## ordered Mg0.5Cd0.5Se (#122)
revPBE results
average volume per atom: 29.2 Å3/atom

## LaYBr6 (P-6)
MACE-MPA-0 (machine-learned potential) results
remark: doubtful: it relaxed to a cell whose proportions differ from the given one's by over 8%
average volume per atom: 33.3 Å3/atom

## ordered Cd0.75Zn0.25Te0.25S0.25Se0.5 (#6), 1 + 1 superlattice
PET-OMAD-S+D3(BJ) (machine-learned potential) results
average volume per atom: 26.2 Å3/atom

## antiperovskite Sr3SnO (Pm-3m)
DFT-PBEsol results
average volume per atom: 26.4 Å3/atom

## ordered Zr0.5Ti0.5ClF (#164), 2 + 2 superlattice
DFT (LDA) results
average volume per atom: 20.0 Å3/atom

## HfTiPdZn (#99), 3 + 3 superlattice
MACE-MPA-0 (machine-learned potential) results
average volume per atom: 17.0 Å3/atom

## ordered Al0.5In0.5GaNAs (#6), 1 + 1 superlattice
MACE-MPA-0 (machine-learned potential) results
average volume per atom: 17.7 Å3/atom

## Fe2Co3Pt3 (#115)
DFT-PBE results
average volume per atom: 13.1 Å3/atom

## SiGeO4 (F-43m)
rigid-ion Morse (force field) results
average volume per atom: 18.9 Å3/atom

## Cs2Sn2IBr4Cl (P4/mmm), 2 + 2 superlattice
DFT-r2SCAN results
average volume per atom: 40.6 Å3/atom

## BaLaAl4 (P6/mmm)
PET-OMAD-S (machine-learned potential) results
average volume per atom: 26.2 Å3/atom

## TiHfS4 (Cmmm)
DFT-PBEsol results
average volume per atom: 20.5 Å3/atom

## LaTeCl (Pnma)
MACE-MPA-0 (machine-learned potential) results
average volume per atom: 28.7 Å3/atom

## tetragonal BaNi2As2 (#139)
DFT-PBE results
average volume per atom: 20.5 Å3/atom

## BaCdBiF (#129)
PET-MAD-S 1.6 (machine-learned potential) results
average volume per atom: 27.0 Å3/atom

## ordered Cd0.75Zn0.25S0.5Te0.25Se0.25 (#6), 2 + 2 superlattice
Stillinger-Weber (force field) results
average volume per atom: 26.2 Å3/atom

## CsSnClIBr (#123), 2 + 2 superlattice
PET-OMat-S (machine-learned potential) results
average volume per atom: 42.3 Å3/atom

## ScInAlN3 (#107)
PET-OMat-S (machine-learned potential) results
average volume per atom: 11.2 Å3/atom

## KLaHfTiO6 (#6), 1 + 1 superlattice
SevenNet-0+D3(BJ) (machine-learned potential) results
average volume per atom: 13.0 Å3/atom

## MnFeCo6 (#25), 2 + 2 superlattice
DFT-PBE results
remark: doubtful
average volume per atom: 10.9 Å3/atom

## ordered W0.5Mo0.5Se2 (#187)
rev-vdW-DF2 results
average volume per atom: 21.0 Å3/atom

## ordered Si0.5Sn0.25Ge0.25 (#25), 1 + 1 superlattice
GFN1-xTB (tight binding) results
average volume per atom: 24.8 Å3/atom

## GaAlBiSb (#156), 4 + 4 superlattice
PET-OMat-S (machine-learned potential) results
average volume per atom: 31.9 Å3/atom

## Cd2Zn2TeSe2S (R3m), 2 + 2 superlattice
SevenNet-l3i5+D3(BJ) (machine-learned potential) results
average volume per atom: 26.1 Å3/atom